First-principles data

[r²SCAN+rVV10] LaScGa₆ [P4/mmm, tetragonal]: density of states within about 0.4 eV of the Fermi level = 0.410 states/eV per atom
[r²SCAN-L] MgY₂N [P6₃/mmc, hexagonal]: density of states within about 0.4 eV of the Fermi level = 0.855 states/eV per atom
[LDA] V11Co [Immm]: density of states within about 0.4 eV of the Fermi level = 1.297 states/eV per atom
[optB86b-vdW] ScHf₂N₃ [P-3m1, trigonal]: density of states within about 0.4 eV of the Fermi level = 0.274 states/eV per atom
[PBEsol] HfIr₆Ga₅ [Immm, orthorhombic]: density of states within about 0.4 eV of the Fermi level = 0.294 states/eV per atom
[HSE06] TiNbGa₆ [P4/mmm, tetragonal], neutral Ti on the Ga site (TiGa) (next to 8 Ga and 4 Ti), cell size N_atoms = 32: density of states within about 0.4 eV of the Fermi level = 0.227 states/eV per atom
[AM05] TiMoPt₂Al₄ [Pmm2, orthorhombic]: density of states within about 0.4 eV of the Fermi level = 0.729 states/eV per atom
[r²SCAN+rVV10] LaZrNi₈B₂ [P6/mmm, hexagonal], neutral La on the Ni site (LaNi) (6-fold site), cell size N_atoms = 36: density of states within about 0.4 eV of the Fermi level = 0.537 states/eV per atom
[r2SCAN] CoCu₂Al₄ [C2/m, monoclinic], Ni atom occupying a Cu lattice site (NiCu), substituted fraction x = 1/10: density of states within about 0.4 eV of the Fermi level = 0.498 states/eV per atom
[SCAN] Ni₈BC₃ [P422, tetragonal]: density of states within about 0.4 eV of the Fermi level = 0.507 states/eV per atom
[r²SCAN+SOC] PtCu₃Al₃ [R3m, rhombohedral], Hg atom occupying an Al lattice site (HgAl) (next to 9 Al and 3 Pt), substituted fraction x = 1/12: density of states within about 0.4 eV of the Fermi level = 0.334 states/eV per atom
[HSE06] ScZr₄N₄ [I4/m, tetragonal], Y atom occupying a Sc lattice site (YSc), substituted fraction x = 1/4: density of states within about 0.4 eV of the Fermi level = 0.286 states/eV per atom
[HSEsol] La3Y3ScSe8 [R-3m]: density of states within about 0.4 eV of the Fermi level = 0.405 states/eV per atom
[HSE06] Ti2AlN [R3m], neutral Ti vacancy (site 1 of 2), 28-atom cell: density of states within about 0.4 eV of the Fermi level = 0.328 states/eV per atom
[PBEsol] TiCr₂AlC₂ (chromium titanium aluminum carbide) [P6₃/mmc, hexagonal]: density of states within about 0.4 eV of the Fermi level = 0.673 states/eV per atom, spin polarisation near the Fermi level = 14.77 %, largest spin moment on one atom = 0.643 μB
[PBEsol] HfZr₃Rh₄Cu₄Zn₄ [I222, orthorhombic]: density of states within about 0.4 eV of the Fermi level = 0.596 states/eV per atom, energy of mixing from HfRhCuZn and ZrRhCuZn in the I-4m2 structure = 0.041 meV/atom